Cs2In3 [I4/mmm]
functional: r²SCAN
modulus of rigidity: 12 GPa
Young's modulus E: 29 GPa

PtGeS [Pca21]
functional: HSE06
magnetic moment per atom: 0.00 Bohr magnetons per atom

Ga2Se5 [Pnn2]
functional: HSE06
calculated minimum direct energy gap: 2.00 eV
mass density: 4.74 g/cm^3
energy above the convex hull of competing phases: 21 meV per atom

HfTa3Ir4Sn4 [P-43m]
functional: r²SCAN
magnetic moment per atom: 0.00 Bohr magnetons per atom

Ti3Nb4WC8 [R-3m]
functional: r²SCAN
mass density: 7.71 g/cm^3
atomisation energy per atom: 7.50 eV per atom
density of states at the Fermi level: 0.316 per eV per atom

(SF3)(BF4) [P3m1]
functional: rev-vdW-DF2
formation energy from the elements: -2.24 eV per atom
expt.: (SF3)(BF4) (phase not stated): formation enthalpy = -2025 kJ/mol (298 K)

Sn3Te2Se [Pnma], (301) slab
functional: r2SCAN+rVV10
surface energy γ: 0.32 J/m²

Bi2SnS4 [R-3m]
functional: HSE06
calculated minimum direct energy gap: 1.12 eV

La3Sc2Ga3O12 garnet
functional: r2SCANh
calculated minimum direct energy gap: 4.81 eV
mass density: 5.70 g/cm^3
energy above the convex hull of competing phases: -35 meV per atom

Ag2CuTaTe4 [P-42m]
functional: HSE06
calculated minimum direct energy gap: 2.28 eV
calculated E_g^SOC: 1.78 eV
mass density: 6.32 g/cm^3
energy above the convex hull of competing phases: -2 meV per atom

BaNiO3 [P63cm], temperature: 300
functional: Boltzmann equation in the hybrid HSE06
average κ_L at 300 K (HSE06, BTE): 14.05 W/mK
lattice contribution to the thermal conductivity at 300 K, minimized over direction (Boltzmann equation, HSE06 hybrid functional): 2.29 W/mK
max/min LTC anisotropy at 300 K (DFT-HSE06 + BTE): 16.40
average fractional linewidth Γ/ω at T = 300 K from the HSE06 phonon BTE: 1.45 %
coherence fraction κ_C/κ_L at 300 K (HSE06, BTE): 6.06 %

BiSb [P63mc]
functional: HSE06, on the structure from r2SCAN+rVV10
HSE06 electronic dielectric constant: 10.84

CuAu-ordered InGaP2, temperature: 300
functional: Boltzmann equation in r2SCAN
average lattice thermal conductivity at 300 K (r2SCAN): 59.2 W/mK
minimum over directions of the lattice thermal conductivity κ_l at 300 K from r2SCAN Boltzmann transport: 52.29 W/mK
max/min LTC anisotropy at 300 K (DFT-r2SCAN + BTE): 1.20
average phonon linewidth-to-frequency ratio at 300 K from the Boltzmann transport equation with r2SCAN: 0.30 %
Wigner coherence term as a fraction of the total lattice thermal conductivity at 300 K (r2SCAN, Boltzmann transport): 0.06 %

Ti7NbN8 [Fm-3m]
functional: r2SCAN with the coupling to phonons
electronic heat capacity coefficient γ_el (r2SCAN functional): 30.33 mJ/(mol K²)

TaBP2O9 [I-4c2]
functional: HSE06
calculated minimum direct energy gap: 5.21 eV

NF3·HF [Cm]
functional: r2SCANh
calculated minimum direct energy gap: 8.17 eV
mass density: 1.92 g/cm^3
energy above the convex hull of competing phases: 52 meV per atom

In4PbBi3 [P4mm]
functional: r2SCAN+rVV10
mass density: 8.94 g/cm^3
energy above the convex hull of competing phases: 41 meV per atom
atomisation energy per atom: 2.66 eV per atom
density of states at the Fermi level: 0.519 per eV per atom

WMoTe2S2 [Pmn21]
functional: HSE06
calculated minimum direct energy gap: 0.11 eV

HgZnTe2 [R3m], temperature: 600, bands: hse06, carriers: holes, doping: 19
functional: perturbation theory (r2SCAN)
high-frequency dielectric constant used as input to AMSET: 10.9

Si2S [P63/mmc]
functional: r2SCAN+D4
magnetic moment per atom: 0.00 Bohr magnetons per atom

MnGa2Al2 [Pn-3m], double counting: fixed, bands: r2scan, kelvin: 600
functional: r2SCAN+DMFT at 600 K with a fixed double counting, paramagnetic, with an assumed rate for phonons
remark: with mostly assumed scattering
ρ_DMFT(600 K): 80 μΩ-cm

YOs2 [Fd-3m]
functional: r²SCAN
B_0: 225 GPa

Cd2ZnAs6 [F222], temperature: 300
functional: r2SCAN+rVV10
r2SCAN Boltzmann-transport lattice thermal conductivity κ_l along the best-conducting direction at 300 K: 3.13 W/mK
isotope-pure κ_ph at T = 300 K, averaged over directions (BTE, r2SCAN): 2.30 W/mK
fractional four-phonon contribution to the inverse lifetime of heat-carrying phonons at 300 K from Boltzmann transport theory at the r2SCAN level: 13.3 %
thermal-conductivity-weighted median phonon mean free path at 300 K from r2SCAN BTE calculations: 50.3 nm
r2SCAN phonon thermal conductivity in the a direction at 300 K from Boltzmann transport theory: 1.87 W/mK
κ_L along b at 300 K (r2SCAN, phonon BTE): 1.87 W/mK

Li3Mg2Pt3CdBi3 [I-4m2]
functional: r²SCAN
formation energy from the elements: -0.44 eV per atom